Computed values

| crystal | symmetry | system | theory | remark | ²⁷Al isotropic hyperfine coupling constant [MHz] | ²⁷Al anisotropic hyperfine constant b (A∥ = a + 2b) [MHz] |
|---|---|---|---|---|---|---|
| α-Al2O3 | R-3c | C on O's site next to Cl on O's site, charge 0, spin 1/2, about C1 symmetry, nucleus: Al with 3 O at 1.76 to 1.87 Å, 1 C at 1.97 Å and 1 Cl at 2.19 Å, 1.97 Å from the atom with the most spin | r2SCAN on HSE06 geometries | the isotropic part lacks core polarization | 33.8 | 4.78 |
| wurtzite AlN | P63mc | Mo on Al's site, charge -1, spin 2, about C1 symmetry, nucleus: Al with 4 N at 1.82 to 1.90 Å, 3.19 Å from the atom with the most spin | HSE | the isotropic part lacks core polarization | 6.96 | -0.49 |